Calculated properties

* amorphous HfO2 with 6.7 OH per nm², reaction O-H* + Ru(tmm)(CO)3 → O-Ru(CO)3(tmm·H)* (Ru(tmm)(CO)3 = tricarbonyl(trimethylenemethane)ruthenium) at a full inhibitor layer of acetylacetone (enol) (bound by Hacac + OH* → C5H7O2* + H2O; 3.3 per nm²), 1.19 nm² cell: HSE06-D3(BJ)//r²SCAN+rVV10 (remark: not checked against measurements; a surface atom is drawn up, over an unknown barrier; one patch of a glass that a learned potential made) reaction energy before product desorption, relative to the separated reactants 2.01 eV
* amorphous SiO2 with 4.1 OH/nm², reaction Mo(CO)6 → Mo(CO)5* + CO at a full inhibitor layer of 2,2,6,6-tetramethyl-3,5-heptanedione (enol) (bound by Hthd + OH* → C11H19O2* + H2O; 1.4 per nm²), less one molecule per cell,, 1.45 nm² supercell: ωB97M-V//r²SCAN+rVV10 (remark: not checked against measurements; one patch of a glass that a learned potential made; the slab has a lower form) reaction energy before product desorption, relative to the separated reactants -0.13 eV, net reaction energy with reactants and products at infinite separation 0.16 eV
* formation of SiCH3* and an adsorbed chlorine atom from SiClCH3* on silicon-terminated C49-type TiSi2(021) (Miller indices for a < c < b): r²SCAN+rVV10//rev-vdW-DF2 (remark: not checked against measurements) ΔE_rxn (species adsorbed separately) -0.67 eV
* amorphous Si3N4 with 4.3 NH2 and 4.3 NH per nm², reaction N-H* + Zr(NMe2)4 → N-Zr(NMe2)3* + HNMe2 (Zr(NMe2)4 = tetrakis(dimethylamido)zirconium), 1.16 nm² cell: r²SCAN+rVV10 (remark: not checked against measurements; includes a surface proton's move; its edge-sharing tetrahedra may be unusually reactive; one patch of a glass that a learned potential made; the slab has a lower form) reaction energy before product desorption, relative to the separated reactants -1.06 eV, net reaction energy with reactants and products at infinite separation -0.40 eV, reaction energy between isolated reactants and isolated products, surface annealed -1.10 eV, energy cost of desorbing the volatile by-product 0.66 eV
* reaction Mo(N(CH3)2)* + H* → Mo* + HN(CH3)2* on Si-terminated hexagonal MoSi2(10-11): r²SCAN+rVV10//rev-vdW-DF2 (remark: this method puts whole depositions too far uphill) ΔE_rxn (species adsorbed separately) 0.97 eV
* dissociation of adsorbed SiCl into adsorbed Cl and Si on Cu(111): r²SCAN+rVV10//rev-vdW-DF2 (remark: not checked against measurements) ΔE_rxn (species adsorbed separately) 0.13 eV
* CH3NCH* → CH3N* + CH* on Si-terminated Mo3Si(110): r²SCAN+rVV10//rev-vdW-DF2 (remark: not checked against measurements) ΔE_rxn (species adsorbed separately) -0.17 eV
* SiH3Cl* → SiH2Cl* + H* on the Si-terminated NbSi2(10-12) surface: r²SCAN+rVV10//rev-vdW-DF2 (remark: not checked against measurements) ΔE_rxn (species adsorbed separately) -0.57 eV
* breakdown of Ti(NH)Cl already adsorbed on N/Ti-terminated TiN(100) into TiCl* and NH*: r²SCAN+rVV10//rev-vdW-DF2 (remark: this method puts whole depositions too far uphill) ΔE_rxn (species adsorbed separately) 2.36 eV
* the reaction Mo(C2H5)I3* → Mo(C2H4)I3* + H* on Mo(110): rev-vdW-DF2 (remark: this method puts whole depositions too far uphill) ΔE_rxn (species adsorbed separately) -0.72 eV
* otherwise clean Si(001)-2×1, reaction SiH2* → SiH* + H* (decomposition of an adsorbed fragment; the group's H moves to a surface Si atom that is two bonds from its site) bridging the two atoms of one dimer (Si and Ge), 2.36 nm² cell: r²SCAN+rVV10 (remark: not checked against measurements; the path was followed in a higher electronic state) reaction energy ΔE 0.02 eV
* reaction W((CH3)3CN)* → W* + (CH3)3CN* on Si-terminated tetragonal WSi2(112): optB88-vdW//rev-vdW-DF2 (remark: this method puts whole depositions too far uphill) ΔE_rxn (species adsorbed separately) 0.88 eV
* reaction Ru(cymene)(tmm)* → Ru(tmm)* + cymene* on Ru(0001), cymene: p-cymene, tmm: trimethylenemethane: optB88-vdW//rev-vdW-DF2 (remark: this method puts whole depositions too far uphill) ΔE_rxn (species adsorbed separately) -2.71 eV
* the reaction BHOC(CH3)(CHC(CH3)(O))* → acac* + BH* on Rh(111), acac: acetylacetonate: optB88-vdW//rev-vdW-DF2 (remark: not checked against measurements) ΔE_rxn (species adsorbed separately) 0.57 eV
* Si(100) (2×1) reconstructed surface with every dimer atom capped by one H, reaction MoOF4 → MoOF4* (in which the surface's Si-H bond parts), 1.18 nm² supercell: rev-vdW-DF2//r²SCAN+rVV10 (remark: not checked against measurements; other bonds change too; the path was followed in a higher electronic state) reaction energy before product desorption, relative to the separated reactants -0.47 eV
* HCOO* → HCO* + O* on Ir(111): r²SCAN+rVV10//rev-vdW-DF2 (remark: not checked against measurements) ΔE_rxn (species adsorbed separately) 0.48 eV
* dimer-reconstructed clean (100) surface of germanium, p(2×2) with buckled dimers, etch step (*Ge)2(*GeF)GeF → the surface without it + GeF2(g) (GeF2 leaving, with its neighbour's F; once the site has reacted with 1 F2), 1.28 nm² surface cell: RPBE//r²SCAN+rVV10 (remark: not checked against measurements; for the first to leave a perfect terrace; it's only for a move to another site) ΔE to the adsorbed final state, prior to desorption 1.53 eV
* clean (110) surface of tungsten, reaction HexSH → C6H13S* + H* (by C-H scission; HexSH = hexanethiol), 1.13 nm² supercell: r²SCAN+rVV10 (remark: not checked against measurements) reaction energy from the separated reactants to the adsorbed products, with the surface annealed -2.98 eV
* the reaction SiICH2CHCH2* → SiCH2CHCH2* + I* on Si-terminated MnP-type RhSi(011) (axes b < a < c): RPBE//rev-vdW-DF2 (remark: not checked against measurements) ΔE_rxn (species adsorbed separately) -0.12 eV
* reaction Co(iPr-dad)2* → Co(CH3CH(CH3)NCHCNCH(CH3)CH3)(iPr-dad)* + H* on Si-terminated CoSi2(111), iPr-dad: 1,4-diisopropyl-1,4-diazabutadiene: r²SCAN+rVV10//rev-vdW-DF2 (remark: this method puts whole depositions too far uphill; close to its periodic image, so may depend on the cell's size) ΔE_rxn (species adsorbed separately) -2.79 eV
* elementary step TiF4* → TiF3* + F* on the Al-terminated (110) surface of γ-TiAl: r²SCAN+rVV10//rev-vdW-DF2 (remark: this method puts whole depositions too far uphill; the energy of spin polarization is rev-vdW-DF2's; the slab's lower magnetic state isn't used) ΔE_rxn (species adsorbed separately) 1.01 eV
* reaction Al(CH3CH(CH2)CH3)3Cl* + Ni(tmeda)Cl* → Ni(CH3CH(CH2)CH3)(tmeda)Cl* + Al(CH3CH(CH2)CH3)2Cl* on Al/Ni-terminated NiAl(110), tmeda: tetramethylethylenediamine: rev-vdW-DF2 (remark: this method puts whole depositions too far uphill) ΔE_rxn (species adsorbed separately) 0.29 eV
* dissociation of adsorbed CH2CCHCC into adsorbed CHCCHCC and H on the Al/Rh-terminated RhAl(110) surface: rev-vdW-DF2 (remark: not checked against measurements) ΔE_rxn (species adsorbed separately) -0.06 eV
* NH_ads → H_ads + N_ads on Mo5Si3(110), Si-terminated: RPBE//rev-vdW-DF2 (remark: not checked against measurements) ΔE_rxn (species adsorbed separately) 0.23 eV